[EAM (force field)] fcc cobalt metal (110) surface, 3.7 Å thick film: surface energy per unit area = 2.32 J/m^2; vs experiment: Co (Fm-3m): mean surface energy 2.282 J/m² (high temperature, near melting point)
[PBE+D3] high-temperature clinoenstatite (MgSiO3) (C2/c), (001) surface, 7.4 Å film (remark: doubtful: it includes the strain energy of another functional's geometry): surface energy per unit area = 1.44 J/m^2
[r2SCAN] tetragonal Fe4Ni (110) surface (I4/m, No. 87), 4.4 Å thick film (remark: doubtful: it includes the strain energy of another functional's geometry): surface energy per unit area = 2.72 J/m^2
[EAM (force field)] Fe4Co (C2/m), (100) surface, 6.9 Å film: surface energy per unit area = 1.65 J/m^2
[RPBE] cubic elemental ruthenium (111) surface (Fm-3m, No. 225), 10.9 Å thick film (remark: doubtful: it includes the strain energy of another functional's geometry): surface energy per unit area = 2.16 J/m^2
[PBEsol] rock-salt InP (Fm-3m), (110) surface, 7.7 Å film: surface energy per unit area = 0.69 J/m^2; vs experiment: InP (F-43m): surface energy 0.86 J/m² (single crystal, (110) face, indentation bend fracture)
[WC] B1 magnesium selenide (110) surface, 7.8 Å thick film (remark: doubtful: it includes the strain energy of another functional's geometry): surface energy per unit area = 0.75 J/m^2
[r2SCAN] face-centered cubic titanium (110) surface, 8.6 Å thick film: surface energy per unit area = 2.01 J/m^2; vs experiment: Ti (P63/mmc): mean surface energy 1.7 J/m²